DFT (r2SCAN) run on orthorhombic Cu1 Ga1 Pd1 Pt1 (space group No. 47) finished: shortest Pd–Cu bond length = 2.64 Å, shortest Pt–Ga bond length = 2.64 Å
r2SCAN+U run on triclinic Cd3 O24 P6 V4 (space group No. 2) finished: shortest P–O bond length = 1.52 Å, shortest V–O bond length = 1.90 Å, shortest Cd–O bond length = 2.21 Å
DFT (r2SCAN) run on triclinic B4 Cu1 Li6 O10 (space group No. 2) finished: m_h* at 16° from [1−10] = 22 m₀
DFT (r2SCAN) run on LaYIr2Ga4 (space group Amm2) finished: Drude plasma frequency = 3.65 eV, rms Fermi velocity ⟨v_F²⟩^(1/2) = 3.90 ×10⁵ m/s, product of electrical resistivity ρ and carrier mean free path λ = 16.3 ×10⁻¹⁶ Ω m², lowest free-carrier plasma energy = 3.19 eV, ω_p,max = 4.19 eV, electrical resistivity times electron mean free path (ρ·λ) for transport along the best axis = 13.4 ×10⁻¹⁶ Ω m²
DFT (r2SCAN) run on trigonal Ba2 In2 Sr1 (space group No. 164) finished: ΔE_f = -0.44 eV atom⁻¹
r2SCAN+rVV10 run on C5H4N2O4Zn (space group P21/c) finished: ΔE_f = -0.65 eV atom⁻¹
DFT (r2SCAN) run on rhombohedral Ca2 Pd1 Zn16 (space group No. 160) finished: C_abs/V of a small sphere in water (400–700 nm) = 13 μm²/μm³, C_abs/V of a small sphere in water (700–1350 nm) = 3.0 μm²/μm³
DFT (r2SCAN) run on tetragonal Ga3 Ru1 Sc4 (space group No. 123) finished: density of states at the Fermi energy = 0.35 per eV per atom
r2SCAN+rVV10 run on CuTaNbS4 (space group P3m1) finished: ε′(633 nm) = 14, imaginary permittivity ε″ at 633 nm = 6.5
r2SCAN+rVV10 run on orthorhombic Cs3 Sb2 Tl1 (space group No. 72) finished: average Bader charge of Cs = 0.69 e, average Bader charge of Tl = 0.06 e, average Bader charge of Sb = -1.06 e
DFT (r2SCAN) run on orthorhombic Hf1 Pd6 Zn5 (space group No. 65) finished: density of states at the Fermi energy = 0.25 per eV per atom
r2SCAN+U run on monoclinic Br1 Cr2 O4 P1 (space group No. 14) finished: ΔE_f = -2.06 eV atom⁻¹
hybrid DFT (HSE06) run on monoclinic C27H18Br2 (space group No. 5) finished: computed smallest valence-to-conduction band separation at the same k-point = 4.05 eV, computed E_g (with SOC) = 4.05 eV
DFT (r2SCAN) run on hexagonal Au1 Ge1 Pr1 (space group No. 186) finished: mean atomic volume = 23.2 A^3/atom
DFT (r2SCAN) run on tetragonal Co4 Ga3 Sc1 (space group No. 123) finished: number of 3d electrons per scandium atom in filled states = 2.0, occupied Sc 3d band centre relative to E_F = -2.31 eV, number of 3d electrons per cobalt atom in filled states = 8.0, occupied Co 3d band centre relative to E_F = -1.74 eV, number of 4s electrons per gallium atom in filled states = 1.1, occupied Ga 4s band centre relative to E_F = -7.36 eV
DFT (r2SCAN) run on rhombohedral Al1 Au4 Ga2 Y1 (space group No. 166) finished: aluminum electric field gradient (V_zz) = 0.80 ×10²¹ V/m², EFG asymmetry parameter η at the Al site = 0.00, Al quadrupolar coupling magnitude = 2.82 MHz, highest pure quadrupole resonance frequency of aluminum = 0.846 MHz